Computed values

Formula; Symmetry; System; Functional; Remark; ⟨v_F⟩ [×10⁵ m/s]
β-YAl3; R-3m; r2SCAN structure; r2SCAN + SOC; -; 6.76
ScAuSi; P-6m2; at the r2SCAN equilibrium geometry; LAK; -; 5.04
half-Heusler HfRuSb; -; at the r2SCAN equilibrium geometry; r2SCAN + SOC; -; 3.57
B2 YAg; -; at the r2SCAN equilibrium geometry; DFT-HSE06; -; 7.57
ZrPd; Cmcm; DFT-r2SCAN optimised structure, a_0 < c_0 < b_0; r2SCAN + SOC; the lattice has imaginary phonons at 295 K in one or more functionals; 4.52
HfTe3; P2_1/m; r2SCAN-relaxed structure, b < a < c; DFT-HSE06; without dispersion, so weakly bound layers or chains may lie too far apart; 5.79
LuNi4As2; P4_2/mnm; at the r2SCAN equilibrium geometry; LAK; -; 3.02
LaPd3S4; Pm-3n; at the r2SCAN equilibrium geometry; r2SCAN + SOC; -; 3.35
Na3AgIn2; Fd-3m; at the r2SCAN equilibrium geometry; r2SCAN + SOC; -; 4.30
Sc2Rh5GaB2; P4/mbm; r2SCAN structure; DFT-PBEsol; -; 3.74
Ca2MgPd2; Immm; r2SCAN structure, axes a < b < c; DFT-r2SCAN; -; 7.71
PbPt2O4; P-1; r2SCAN-relaxed structure, a < b < c; LAK; -; 4.31
CsRh2As2; I4/mmm; at the r2SCAN equilibrium geometry; LAK; -; 6.03
TaNiAs; Pnma; r2SCAN structure, axes b < a < c; r2SCAN + SOC; -; 4.03
LiRh2Ge; Fm-3m; at the r2SCAN equilibrium geometry; r2SCAN + SOC; -; 8.86
Li2BaMg2Si2; R-3m; at the r2SCAN equilibrium geometry; r2SCAN + SOC; "its Fermi surface is small, so slight doping could change this greatly; it has a gap, or nearly one, in some functional, so may be no metal"; 2.71